Computed values

| Compound | Space group | Method | Result |
|---|---|---|---|
| B3PAsSb | P3m1, #156 | r2SCAN meta-GGA | single-crystal elastic constant C13 38.35 GPa; single-crystal elastic constant C33 336.5 GPa; single-crystal elastic constant C44 111.0 GPa; Poisson's ratio from the Hill-averaged bulk and shear moduli 0.149; H_V (empirical estimate) 18.38 GPa; v_L (polycrystal) 7.698 km s⁻¹ |
| KAlSi | P63/mmc | DFT (PBEsol) | single-crystal elastic constant C13 5.63 GPa; single-crystal elastic constant C33 40.74 GPa; single-crystal elastic constant C44 13.18 GPa; Poisson's ratio from the Hill-averaged bulk and shear moduli 0.215; v_L (polycrystal) 5.966 km s⁻¹; shear sound speed (polycrystalline) 3.594 km s⁻¹ |
| AlYSc2N4 | P3m1, #156 | LDA+SOC | single-crystal elastic constant C13 118.1 GPa; single-crystal elastic constant C33 171.5 GPa; single-crystal elastic constant C44 102.3 GPa; Poisson's ratio from the Hill-averaged bulk and shear moduli 0.339; v_L (polycrystal) 7.446 km s⁻¹; shear sound speed (polycrystalline) 3.675 km s⁻¹ |
| Cu2AlIr | P4mm, #99 | DFT (PBEsol) | single-crystal elastic constant C13 165.7 GPa; single-crystal elastic constant C33 267.2 GPa; single-crystal elastic constant C44 117.3 GPa; unscreened plasma energy averaged over polarisation directions 5.130 eV; free-carrier plasma energy in the ab plane 5.751 eV; intraband plasma frequency ω_p (E ∥ c) 3.579 eV |
| ScHg2AgSe4 | I-42m, #121 | DFT (PBEsol) | single-crystal elastic constant C13 49.82 GPa; single-crystal elastic constant C33 62.04 GPa; single-crystal elastic constant C44 13.78 GPa; Poisson's ratio from the Hill-averaged bulk and shear moduli 0.412; v_L (polycrystal) 3.203 km s⁻¹; shear sound speed (polycrystalline) 1.236 km s⁻¹ |
| ZnRb2O2 | I4/mmm, #139 | DFT (PBEsol) | single-crystal elastic constant C13 22.20 GPa; single-crystal elastic constant C33 76.21 GPa; single-crystal elastic constant C44 8.45 GPa; Poisson's ratio from the Hill-averaged bulk and shear moduli 0.314; v_L (polycrystal) 3.389 km s⁻¹; shear sound speed (polycrystalline) 1.764 km s⁻¹ |
| InB4P4Sb | I-4, #82 | DFT (PBEsol) | single-crystal elastic constant C13 80.23 GPa; single-crystal elastic constant C33 230.1 GPa; single-crystal elastic constant C44 118.6 GPa; Poisson's ratio from the Hill-averaged bulk and shear moduli 0.195; H_V (empirical estimate) 14.64 GPa; v_L (polycrystal) 7.518 km s⁻¹ |
| AlGa2AgGd | I-4m2, #119 | DFT (PBEsol) | single-crystal elastic constant C13 59.61 GPa; single-crystal elastic constant C33 177.9 GPa; single-crystal elastic constant C44 62.86 GPa; maximum local spin moment 6.985 μB; Poisson's ratio from the Hill-averaged bulk and shear moduli 0.245; v_L (polycrystal) 4.619 km s⁻¹ |
| GaFrO2 | I-42d, #122 | r2SCAN meta-GGA | single-crystal elastic constant C13 61.13 GPa; single-crystal elastic constant C33 87.58 GPa; single-crystal elastic constant C44 42.54 GPa; Poisson's ratio from the Hill-averaged bulk and shear moduli 0.312; v_L (polycrystal) 4.027 km s⁻¹; shear sound speed (polycrystalline) 2.105 km s⁻¹ |
| Ca2Li2PAs | P-6m2, #187 | DFT (PBEsol) | single-crystal elastic constant C13 24.99 GPa; single-crystal elastic constant C33 73.28 GPa; single-crystal elastic constant C44 43.72 GPa; Poisson's ratio from the Hill-averaged bulk and shear moduli 0.174; v_L (polycrystal) 6.102 km s⁻¹; shear sound speed (polycrystalline) 3.832 km s⁻¹ |
| Al2AgAsSe2 | I-4m2, #119 | DFT (PBEsol) | single-crystal elastic constant C13 53.94 GPa; single-crystal elastic constant C33 90.00 GPa; single-crystal elastic constant C44 25.65 GPa; Poisson's ratio from the Hill-averaged bulk and shear moduli 0.344; v_L (polycrystal) 4.536 km s⁻¹; shear sound speed (polycrystalline) 2.213 km s⁻¹ |
| TiSiC2 | P3m1, #156 | N12 | single-crystal elastic constant C13 144.5 GPa; single-crystal elastic constant C33 190.5 GPa; single-crystal elastic constant C44 69.93 GPa; Poisson's ratio from the Hill-averaged bulk and shear moduli 0.317; v_L (polycrystal) 8.825 km s⁻¹; shear sound speed (polycrystalline) 4.570 km s⁻¹ |
| GaAlLi2Se4 | I-4, #82 | HSE06 hybrid DFT | single-crystal elastic constant C13 34.42 GPa; single-crystal elastic constant C33 56.55 GPa; single-crystal elastic constant C44 29.96 GPa; Poisson's ratio from the Hill-averaged bulk and shear moduli 0.287; v_L (polycrystal) 4.175 km s⁻¹; shear sound speed (polycrystalline) 2.283 km s⁻¹ |
| VPd2Zn | P4/mmm | DFT (PBEsol) | single-crystal elastic constant C13 151.4 GPa; single-crystal elastic constant C33 259.7 GPa; single-crystal elastic constant C44 108.8 GPa; unscreened plasma energy averaged over polarisation directions 5.004 eV; free-carrier plasma energy in the ab plane 4.865 eV; intraband plasma frequency ω_p (E ∥ c) 5.272 eV |
| InVZr2 | P4/mmm, #123 | HSE06 hybrid DFT | single-crystal elastic constant C13 91.83 GPa; single-crystal elastic constant C33 129.9 GPa; single-crystal elastic constant C44 31.73 GPa; Poisson's ratio from the Hill-averaged bulk and shear moduli 0.360; v_L (polycrystal) 4.692 km s⁻¹; shear sound speed (polycrystalline) 2.194 km s⁻¹ |
| MoWPbSrO8 | I-4, #82 | DFT (PBEsol) | single-crystal elastic constant C13 49.47 GPa; single-crystal elastic constant C33 99.48 GPa; single-crystal elastic constant C44 28.43 GPa; Poisson's ratio from the Hill-averaged bulk and shear moduli 0.323; v_L (polycrystal) 4.102 km s⁻¹; shear sound speed (polycrystalline) 2.099 km s⁻¹ |